In2ZnLa6 [P-62m]; r2SCAN; resistivity times mean free path along worst axis 47.6 ×10⁻¹⁶ Ω m²; spin polarisation of current 5 %